Q: What does PBEsol on HSE06 geometries give for Pt$_\text{Si}$ in 4H-SiC in P6$_3$mc, #186 (4H polytype, charge +1, spin 1/2, on the hexagonal site of Si, about Cs symmetry, nucleus: Pt with 4 C at 2.01 to 2.07 Å, part of the defect and with the most spin) (remark: transition-metal guests' couplings missed their lab check; much of the isotropic part may be the PAW potential's error; the orbital term is left out, and may be large)?
A: The isotropic ¹⁹⁵Pt hyperfine coupling constant A$_{iso}$ is -298 MHz.